{"formula": "caesium aluminium sulfate", "sg": "P-3m1", "case": "electrons in the conduction band", "xc": "HSE06 with spin–orbit coupling", "Seebeck coefficient at 300 K (doping 1e+18 per cm³) [μV/K]": -407, "Seebeck coefficient at 300 K (doping 1e+19 per cm³) [μV/K]": -216, "Seebeck coefficient at 300 K (doping 1e+20 per cm³) [μV/K]": -70}
{"formula": "Sc2(SeO3)2(SeO4)", "sg": "P21/c", "case": "electrons", "xc": "HSE06", "Seebeck coefficient at 300 K (doping 1e+18 per cm³) [μV/K]": -700, "Seebeck coefficient at 300 K (doping 1e+19 per cm³) [μV/K]": -501, "Seebeck coefficient at 300 K (doping 1e+20 per cm³) [μV/K]": -305, "Seebeck coefficient at 300 K (doping 1e+21 per cm³) [μV/K]": -118}
{"formula": "Sr4Ti5Si4O22", "sg": "C2/m", "case": "electrons in the conduction band", "xc": "HSE06 with spin–orbit coupling", "Seebeck coefficient at 300 K (doping 1e+18 per cm³) [μV/K]": -521, "Seebeck coefficient at 300 K (doping 1e+19 per cm³) [μV/K]": -323, "Seebeck coefficient at 300 K (doping 1e+20 per cm³) [μV/K]": -128, "Seebeck coefficient at 300 K (doping 1e+21 per cm³) [μV/K]": -16}
{"formula": "RbDyS2 (rubidium dysprosium sulfide)", "sg": "R-3m", "case": "electrons in the conduction band", "xc": "r2SCAN with spin–orbit coupling", "Seebeck coefficient at 300 K (doping 1e+18 per cm³) [μV/K]": -530, "Seebeck coefficient at 300 K (doping 1e+19 per cm³) [μV/K]": -334, "Seebeck coefficient at 300 K (doping 1e+20 per cm³) [μV/K]": -152, "Seebeck coefficient at 300 K (doping 1e+21 per cm³) [μV/K]": -42}
{"formula": "CuPS3", "sg": "P42/mnm", "case": "mobile holes (h⁺)", "xc": "r2SCAN with spin–orbit coupling", "remark": "The undoped crystal's own electrons and holes change the coefficient by 10 μV/K or more up to 10¹⁸ per cm³ at 900 K, and the second set's often at heavier doping and lower temperature too. Those values hang on the gap, and on giving electrons and holes the same relaxation time. r2SCAN usually makes a gap too narrow. HSE06 gives these bands a gap of 2.23 eV", "Seebeck coefficient at 300 K (doping 1e+18 per cm³) [μV/K]": 662, "Seebeck coefficient at 300 K (doping 1e+19 per cm³) [μV/K]": 464, "Seebeck coefficient at 300 K (doping 1e+20 per cm³) [μV/K]": 270, "Seebeck coefficient at 300 K (doping 1e+21 per cm³) [μV/K]": 111}
{"formula": "HfW2O8", "sg": "P-3m1", "case": "holes", "xc": "HSE06 with spin–orbit coupling", "Seebeck coefficient at 300 K (doping 1e+18 per cm³) [μV/K]": 781, "Seebeck coefficient at 300 K (doping 1e+19 per cm³) [μV/K]": 583, "Seebeck coefficient at 300 K (doping 1e+20 per cm³) [μV/K]": 385, "Seebeck coefficient at 300 K (doping 1e+21 per cm³) [μV/K]": 191}
{"formula": "MgSnTeO6", "sg": "P321", "case": "mobile holes (h⁺)", "xc": "r2SCAN with spin–orbit coupling", "remark": "The holes are so heavy that they may hop rather than move in bands, which the calculation assumes", "Seebeck coefficient at 300 K (doping 1e+18 per cm³) [μV/K]": 813, "Seebeck coefficient at 300 K (doping 1e+19 per cm³) [μV/K]": 615, "Seebeck coefficient at 300 K (doping 1e+20 per cm³) [μV/K]": 416, "Seebeck coefficient at 300 K (doping 1e+21 per cm³) [μV/K]": 214}
{"formula": "BaSrZn2F8 (barium strontium zinc fluoride)", "sg": "I-4", "case": "electrons in the conduction band", "xc": "HSE06 with spin–orbit coupling", "Seebeck coefficient at 300 K (doping 1e+18 per cm³) [μV/K]": -418, "Seebeck coefficient at 300 K (doping 1e+19 per cm³) [μV/K]": -226, "Seebeck coefficient at 300 K (doping 1e+20 per cm³) [μV/K]": -75}
{"formula": "Cu2SiSe3", "sg": "Cmc21", "case": "electrons", "xc": "r2SCAN with spin–orbit coupling", "remark": "The undoped crystal's own electrons and holes change the coefficient by 10 μV/K or more up to 10¹⁸ per cm³ at 900 K, and the second set's often at heavier doping and lower temperature too. Those values hang on the gap, and on giving electrons and holes the same relaxation time. r2SCAN usually makes a gap too narrow. HSE06 gives these bands a gap of 1.68 eV", "Seebeck coefficient at 300 K (doping 1e+18 per cm³) [μV/K]": -274, "Seebeck coefficient at 300 K (doping 1e+19 per cm³) [μV/K]": -144, "Seebeck coefficient at 300 K (doping 1e+20 per cm³) [μV/K]": -115, "Seebeck coefficient at 300 K (doping 1e+21 per cm³) [μV/K]": -38}
{"formula": "ZnAuF5 (zinc gold fluoride)", "sg": "P-1", "case": "mobile holes (h⁺)", "xc": "HSE06 with spin–orbit coupling", "Seebeck coefficient at 300 K (doping 1e+18 per cm³) [μV/K]": 669, "Seebeck coefficient at 300 K (doping 1e+19 per cm³) [μV/K]": 471, "Seebeck coefficient at 300 K (doping 1e+20 per cm³) [μV/K]": 280, "Seebeck coefficient at 300 K (doping 1e+21 per cm³) [μV/K]": 116}
{"formula": "SrIn2N2 (strontium indium nitride)", "sg": "P63/mmc", "case": "electrons in the conduction band", "xc": "HSE06 with spin–orbit coupling", "Seebeck coefficient at 300 K (doping 1e+18 per cm³) [μV/K]": -243, "Seebeck coefficient at 300 K (doping 1e+19 per cm³) [μV/K]": -88, "Seebeck coefficient at 300 K (doping 1e+20 per cm³) [μV/K]": -22}
{"formula": "Ag3TaTe2Se2", "sg": "Cmm2", "case": "mobile holes (h⁺)", "xc": "r2SCAN with spin–orbit coupling", "Seebeck coefficient at 300 K (doping 1e+18 per cm³) [μV/K]": 411, "Seebeck coefficient at 300 K (doping 1e+19 per cm³) [μV/K]": 220, "Seebeck coefficient at 300 K (doping 1e+20 per cm³) [μV/K]": 83, "Seebeck coefficient at 300 K (doping 1e+21 per cm³) [μV/K]": 49}
{"formula": "barium zirconium borate", "sg": "R-3c", "case": "electrons in the conduction band", "xc": "r2SCAN with spin–orbit coupling", "Seebeck coefficient at 300 K (doping 1e+18 per cm³) [μV/K]": -557, "Seebeck coefficient at 300 K (doping 1e+19 per cm³) [μV/K]": -360, "Seebeck coefficient at 300 K (doping 1e+20 per cm³) [μV/K]": -174, "Seebeck coefficient at 300 K (doping 1e+21 per cm³) [μV/K]": -50}
{"formula": "YCuMgTe3", "sg": "P21/m", "case": "holes", "xc": "HSE06 with spin–orbit coupling", "Seebeck coefficient at 300 K (doping 1e+18 per cm³) [μV/K]": 407, "Seebeck coefficient at 300 K (doping 1e+19 per cm³) [μV/K]": 218, "Seebeck coefficient at 300 K (doping 1e+20 per cm³) [μV/K]": 82, "Seebeck coefficient at 300 K (doping 1e+21 per cm³) [μV/K]": 12}
{"formula": "CuAlGeSe4", "sg": "I-4", "case": "mobile holes (h⁺)", "xc": "r2SCAN with spin–orbit coupling", "remark": "The undoped crystal's own electrons and holes change the coefficient by 10 μV/K or more up to 10¹⁸ per cm³ at 900 K, and the second set's often at heavier doping and lower temperature too. Those values hang on the gap, and on giving electrons and holes the same relaxation time. r2SCAN usually makes a gap too narrow. HSE06 gives these bands a gap of 1.95 eV", "Seebeck coefficient at 300 K (doping 1e+18 per cm³) [μV/K]": 588, "Seebeck coefficient at 300 K (doping 1e+19 per cm³) [μV/K]": 396, "Seebeck coefficient at 300 K (doping 1e+20 per cm³) [μV/K]": 233, "Seebeck coefficient at 300 K (doping 1e+21 per cm³) [μV/K]": 111}
{"formula": "TlBS3", "sg": "P21/c", "case": "mobile holes (h⁺)", "xc": "r2SCAN with spin–orbit coupling", "Seebeck coefficient at 300 K (doping 1e+18 per cm³) [μV/K]": 561, "Seebeck coefficient at 300 K (doping 1e+19 per cm³) [μV/K]": 364, "Seebeck coefficient at 300 K (doping 1e+20 per cm³) [μV/K]": 177, "Seebeck coefficient at 300 K (doping 1e+21 per cm³) [μV/K]": 49}
{"formula": "SiPN3", "sg": "P21", "case": "mobile holes (h⁺)", "xc": "r2SCAN with spin–orbit coupling", "Seebeck coefficient at 300 K (doping 1e+18 per cm³) [μV/K]": 664, "Seebeck coefficient at 300 K (doping 1e+19 per cm³) [μV/K]": 466, "Seebeck coefficient at 300 K (doping 1e+20 per cm³) [μV/K]": 274, "Seebeck coefficient at 300 K (doping 1e+21 per cm³) [μV/K]": 115}
{"formula": "MgHfPt2Sb2 (magnesium hafnium platinum antimonide)", "sg": "I-42d", "case": "electrons in the conduction band", "xc": "r2SCAN with spin–orbit coupling", "remark": "The undoped crystal's own electrons and holes change the coefficient by 10 μV/K or more up to 10¹⁸ per cm³ at 300 K, up to 10¹⁹ at 600 K and up to 10²⁰ at 900 K, and the second set's often at heavier doping and lower temperature too. Those values, of which some even have their sign reversed, hang on the gap, and on giving electrons and holes the same relaxation time. HSE06 gives these bands a gap of 0.07 eV", "Seebeck coefficient at 300 K (doping 1e+18 per cm³) [μV/K]": -92, "Seebeck coefficient at 300 K (doping 1e+19 per cm³) [μV/K]": -85, "Seebeck coefficient at 300 K (doping 1e+20 per cm³) [μV/K]": -45}
{"formula": "CuInTeS", "sg": "R3m", "case": "electrons", "xc": "HSE06 with spin–orbit coupling", "Seebeck coefficient at 300 K (doping 1e+18 per cm³) [μV/K]": -23, "Seebeck coefficient at 300 K (doping 1e+19 per cm³) [μV/K]": -23, "Seebeck coefficient at 300 K (doping 1e+20 per cm³) [μV/K]": -21, "Seebeck coefficient at 300 K (doping 1e+21 per cm³) [μV/K]": -18}
{"formula": "Th2B2C3", "sg": "Pnnm", "case": "mobile holes (h⁺)", "xc": "HSE06 with spin–orbit coupling", "Seebeck coefficient at 300 K (doping 1e+18 per cm³) [μV/K]": -13, "Seebeck coefficient at 300 K (doping 1e+19 per cm³) [μV/K]": -13, "Seebeck coefficient at 300 K (doping 1e+20 per cm³) [μV/K]": -13, "Seebeck coefficient at 300 K (doping 1e+21 per cm³) [μV/K]": -9}
{"formula": "Sr3Co(CN)3", "sg": "P63/m", "case": "electrons in the conduction band", "xc": "HSE06 with spin–orbit coupling", "Seebeck coefficient at 300 K (doping 1e+18 per cm³) [μV/K]": -476, "Seebeck coefficient at 300 K (doping 1e+19 per cm³) [μV/K]": -281, "Seebeck coefficient at 300 K (doping 1e+20 per cm³) [μV/K]": -110, "Seebeck coefficient at 300 K (doping 1e+21 per cm³) [μV/K]": -28}
{"formula": "AgGaSnTe4 (silver gallium tin telluride)", "sg": "I-4", "case": "mobile holes (h⁺)", "xc": "r2SCAN with spin–orbit coupling", "remark": "The undoped crystal's own electrons and holes change the coefficient by 10 μV/K or more up to 10¹⁹ per cm³ at 900 K, and the second set's often at heavier doping and lower temperature too. Those values hang on the gap, and on giving electrons and holes the same relaxation time. r2SCAN usually makes a gap too narrow. HSE06 gives these bands a gap of 0.96 eV", "Seebeck coefficient at 300 K (doping 1e+18 per cm³) [μV/K]": 324, "Seebeck coefficient at 300 K (doping 1e+19 per cm³) [μV/K]": 162, "Seebeck coefficient at 300 K (doping 1e+20 per cm³) [μV/K]": 92, "Seebeck coefficient at 300 K (doping 1e+21 per cm³) [μV/K]": 44}
{"formula": "LiAgV2O4F4", "sg": "P2/c", "case": "mobile holes (h⁺)", "xc": "r2SCAN with spin–orbit coupling", "remark": "The holes are so heavy that they may hop rather than move in bands, which the calculation assumes", "Seebeck coefficient at 300 K (doping 1e+18 per cm³) [μV/K]": 804, "Seebeck coefficient at 300 K (doping 1e+19 per cm³) [μV/K]": 606, "Seebeck coefficient at 300 K (doping 1e+20 per cm³) [μV/K]": 407, "Seebeck coefficient at 300 K (doping 1e+21 per cm³) [μV/K]": 208}
{"formula": "Bi4SnS7 (bismuth tin sulfide)", "sg": "P-3m1", "case": "electrons in the conduction band", "xc": "r2SCAN with spin–orbit coupling", "remark": "The undoped crystal's own electrons and holes change the coefficient by 10 μV/K or more up to 10¹⁸ per cm³ at 300 K, up to 10¹⁹ at 600 K and up to 10¹⁹ at 900 K, and the second set's often at heavier doping and lower temperature too. Those values hang on the gap, and on giving electrons and holes the same relaxation time. r2SCAN usually makes a gap too narrow. HSE06 gives these bands a gap of 0.50 eV", "Seebeck coefficient at 300 K (doping 1e+18 per cm³) [μV/K]": -340, "Seebeck coefficient at 300 K (doping 1e+19 per cm³) [μV/K]": -168, "Seebeck coefficient at 300 K (doping 1e+20 per cm³) [μV/K]": -42}